DFT results

With HSE06, we obtain for NbTe4Br (P-1) a computed band gap of 0.85 eV.